{"compound": "Cs4HFI2", "space_group": "Cmmm", "method": "PBE", "mean bond length at the H site for 4-fold coordination [Å]": 3.048}